DFT results

| Formula | Symmetry | Case | Theory | Remark | Result |
|---|---|---|---|---|---|
| HfTaSe4 | P2/m, no. 10 | two-dimensional crystal, 2 layers | DFT-LDA | - | workfunction 4.97 eV |
| ordered W0.5Mo0.5Se2 | Pmmn, no. 59 | two-dimensional crystal, 2 layers | r2SCAN+D3(BJ) | - | ionisation energy 5.25 eV |
| GeSi2N4 | Pm, no. 6 | Va_N[0] defect (site 2 of 8), 28-atom cell, from the pure elements | DFT-LDA | - | formation enthalpy 5.61 eV |
| CoFe | - | (010)-oriented slab, about 10 Å thick ({110} on the underlying cubic axes), with Mn for the outermost Fe | GGA-PBE | - | total magnetic moment per atom 2.36 Bohr magnetons per atom |
| wurtzite CdSe | P6_3mc, no. 186 | Va_Cd[0] defect, 36-atom cell, Cd-rich | PBE+D3(BJ) | doubtful: it includes the strain energy of another functional's geometry | formation enthalpy 3.10 eV |
| HgTe | F-43m | (110) surface, 7.0 Å film | GGA-PBEsol | - | average nearest-neighbor distance 2.772 Å; slab thickness d between the centres of the outermost atoms 4.969 Å; minimum nearest-neighbour distance 2.762 Å |
| ScGe2SbTe5 | P3m1, no. 156 | - | DFT-LDA | - | computed widest gap in the density of states around EF 0.387 eV; computed gap between the highest occupied and lowest unoccupied levels 0.387 eV |
| SrFe2As2 (101) | I4/mmm, no. 139 | 3.8 Å film | GGA-PBE | doubtful | CBM depth below vacuum 4.19 eV |
| ordered ZnSe0.5Te0.5 | R3m, no. 160 | In_Zn defect (next to 1 Se and 3 Te), 1 in 14 | PET-OMat-S (machine-learned potential) | - | substitutional energy 0.92 eV |
| AgCuNiSn | F-43m, no. 216 | Bi_Sn defect, 1 in 8 | PET-OMAD-S (machine-learned potential) | - | substitutional energy 0.94 eV |
| ScCu2GaO4 | P-3m1, no. 164 | Va_Cu[0] defect, 32-atom cell | vdW-DF-C09 | - | net spin magnetization integrated over the cell 1 μB; maximum local spin moment 0.128 μB |
| MnMoO4 | P2/c, no. 13 | Mn_Mo[0] defect, 24-atom cell, from the pure elements | r²SCAN | not the ground state | formation enthalpy -0.32 eV |
| LuTaO4 | P2/c | (001) surface, 7.9 Å film | HSE06@PBE | - | computed Eg^dir 4.964 eV |
| Hf3Sn3O2 | P-62m | - | MACE-MPA-0 (machine-learned potential) | - | bulk modulus B 110 GPa |
| ordered Sc0.6Ga0.4N (100) | C2/m, no. 12 | 9.0 Å film | PW91 | doubtful: it includes the strain energy of another functional's geometry | surface energy σ 2.68 J m-2 |
| AlSb (110) | - | 6.5 Å film | GGA-PBEsol | - | average nearest-neighbor distance 2.661 Å; slab thickness d between the centres of the outermost atoms 4.867 Å; minimum nearest-neighbour distance 2.649 Å |